Simulation summary

HSE06 gives BiCuSnTe3 in P21/m a computed band gap with spin-orbit coupling of 0.00 eV.

r2SCAN predicts that mu-Nb$_{7}$Ni$_{6}$ (remark: metallic, and in good metals electrons carry most of the heat) has a bulk over shear modulus of 2.23, a longitudinal sound speed of 6.09 km/s, a transverse sound speed of 3.22 km/s, a mean sound speed of 3.60 km/s, a Debye temperature of 442 K and a minimum lattice thermal conductivity of 1.2 W/(m K).